Sc2BiTe (space group R-3m) by r²SCAN => volume per atom 26.3 Å^3/atom